HSE06 on r²SCAN geometries predicts that hexagonal SiC (4H, P6₃mc) with 3.0×10²¹ Zn atoms/cm³ occupying 6.25% of the Si positions (periodic array of neutral dopants, site beside 4 C (hexagonal), at the undoped r2SCAN lattice, site symmetry 3m, no spin-orbit coupling) (remark: not checked against measurements; another form is close in energy, and other methods may prefer it; its carriers are neither clearly free nor bound; the valence band edge is ill-defined) has a theoretical centroid of the second-lowest minority-spin impurity band in the band gap, measured from the valence band maximum of 0.70 eV, a theoretical E_min − E_VBM of the second-lowest minority-spin in-gap impurity band of 0.08 eV, a theoretical maximum energy of the second-lowest minority-spin in-gap impurity band above the VBM of 1.13 eV, a filling of the second-lowest minority-spin dopant-induced band in the gap of 14 %, a Zn share of the second-lowest minority-spin impurity band in the gap of 18 % and a projected weight on the zinc dopant's neighbours of the second-lowest minority-spin impurity band in the band gap of 57 %.